| Compound | Space group | Case | Method | Remark | Result | expt. |
|---|---|---|---|---|---|---|
| Co2PdFe2Mn | P4mm | - | HSE06 | - | computed band gap 0.00 eV | - |
| NbRh | Pmma | - | SOGGA | - | formation energy from the elements -0.42 eV atom⁻¹ | - |
| wurtzite CdSe | P6_3mc | - | GAM | - | electron band mass 0.06 m0 | electron mass 0.13 m_e (mean value) |
| VCsCl3 | P6_3/mmc | - | M06-SX | doubtful: the run may have ended in a false, metastable or unconverged electronic or spin state | computed band gap 0.00 eV | - |
| Pd6FeMn2 | Fmmm | shear strain of +3% between the [100] and [010] directions | WC | not the ground state | density of electronic states g(E) within roughly 0.2 eV on either side of the Fermi level 0.847 states/eV per atom; spin polarization near E_F -27.80 %; maximum local spin moment 3.630 μB | - |
| Re2Sn2STe7 | P3m1 | - | HSE06 | - | computed band gap 0.00 eV | - |
| In6IrO12 | R-3 | - | N12 | - | formation energy from the elements -1.32 eV atom⁻¹ | - |
| ScZr4TiSn4 | P4/m | - | r2SCAN+SOC | - | formation energy from the elements -0.53 eV atom⁻¹ | - |
| PbSn4 | P-3m1 | - | PBEsol | - | computed band gap 0.00 eV | - |
| PtCo2Nb | P4/mmm | - | PBEsol | - | stiffness matrix element C12 199.1 GPa; stiffness matrix element C13 190.5 GPa; stiffness matrix element C33 383.4 GPa; stiffness matrix element C44 183.1 GPa; maximum local spin moment 0.451 μB; ν_VRH 0.266 | - |
| Ga3PtY4 | Imm2 | pressurized to 2 GPa | r2SCAN | - | distance from Pt to its farthest first-shell neighbor 3.027 Å; dilatation ΔV/V -2.383 % | - |
| VCa2O3 | Immm | - | HSE06 | - | computed band gap 3.56 eV | - |
| C34H20F4O2 | P-1 | - | r2SCAN+D3(BJ) | doubtful | directional harmonic mean hole mass ⟨1/m_h*⟩⁻¹ 2.116 m0 | - |
| Pb2BO3Br | P321 | - | AM05 | without LO-TO splitting | highest optical phonon frequency at Γ 1214 1/cm | - |
| ZrHfSbAs | P-6m2 | - | r2SCAN | - | lattice parameter a 3.918 Å; c-axis length 13.26 Å; crystal density 8.788 g/cm3; mean distance to the closest neighbouring atom 2.738 Å | - |
| Ir3Nb2 | I4/mmm | - | PET-OMat-S (machine-learned potential) | - | formation energy from the elements -0.35 eV atom⁻¹ | - |
| ZnMgSSe | R3m | - | r2SCAN | - | formation energy from the elements -1.22 eV atom⁻¹ | - |
| Be3Mg3Se5Te | P3m1 | - | AM05 | - | computed band gap 2.08 eV | - |
| WNb6TaC4 | P3m1 | -1% equibiaxial strain in (0001) | CHGNet 0.3.0 (machine-learned potential) | - | atomic volume 13.9 Å^3/atom | - |
| Ag2LaO4 | I4_1/a | -1.5% equibiaxial strain in (001) | r2SCAN | - | strain energy 3.812 meV atom⁻¹; average in-plane stress (tensile positive) -2.760 GPa | - |
| CdHgMg2Te4 | P3m1 | - | HSE06 | - | stiffness matrix element C33 65.41 GPa; stiffness matrix element C44 11.80 GPa; ν_VRH 0.339; polycrystalline longitudinal sound velocity 3.306 km/s; S-wave velocity of the polycrystalline material 1.634 km/s; Debye temperature derived from elastic moduli 167.7 K | - |
| AuK5O2Se | P4/mmm | - | SCAN+rVV10 | - | electron band mass 0.87 m0 | - |
| In2AuNi2 | P3m1 | - | r2SCAN | - | stiffness matrix element C33 250.8 GPa; stiffness matrix element C44 34.74 GPa; ν_VRH 0.345; polycrystalline longitudinal sound velocity 4.105 km/s; S-wave velocity of the polycrystalline material 1.995 km/s; Debye temperature derived from elastic moduli 260.4 K | - |
| Mg4SSe2Te | I-42m | - | r2SCAN | - | electron band mass 0.24 m0 | - |